Calculated properties

Q: What does DFT (r2SCAN) give for AlB₂Mn₅Sc₂ [P4/mbm, no. 127]?
A: The mean net atomic charge of Sc from Bader analysis is 1.47 e, the mean net atomic charge of Mn from Bader analysis is -0.14 e, the mean net atomic charge of Al from Bader analysis is 0.19 e and the mean net atomic charge of B from Bader analysis is -1.22 e.